Computed values

- InGa2AlP3As in Cm, #8: SevenNet-l3i5 (machine-learned potential) ΔE_mix vs. R3m Ga3AlP3As and R3m In3AlP3As 5.730 meV atom⁻¹